Simulation summary

We ran optPBE-vdW on Sc3HfAg4 (space group P4/mmm) and found that its average DOS within approximately ±0.2 eV of the Fermi level is 1.057 states/eV per atom.
We ran PET-OMat-S+D3(BJ) (machine-learned potential) on C7H12Cl6N6O6 (space group C2) (at 1 GPa) and found that its lowest zone-center optical phonon frequency (negative if imaginary) is 44.13 1/cm.
When AlGa4NSb4 (space group #160) is calculated with PBEsol, the average DOS within approximately ±0.2 eV of the Fermi level is 0.140 states/eV per atom.
We ran LDA on BaLaTi2N5 (space group #123) (remark: doubtful: it includes the strain energy of another functional's geometry) and found that its E_form is -1.38 eV per atom.